First-principles data

compound & space group & theory & result \\
\hline
EuCu2 & Imma & DFT-r2SCAN & net magnetization 2.37 μB/atom \\
cubic perovskite barium germanate & - & DFT-r2SCAN & σ_abs/V for a small spherical nanoparticle in water at λ = 400–700 nm 4.1 μm²/μm³; σ_abs/V for a small spherical nanoparticle in water at λ = 700–1350 nm 3.0 μm²/μm³ \\